Calculated properties

In0.25Al0.75N/Al0.1875Ga0.8125N on GaN(0001) by HSE06 + spin-orbit coupling (remark: the electron barrier from the first layer into the second missed its lab check) → conduction band offset ΔEc (positive if lower in In0.25Al0.75N) 0.178 eV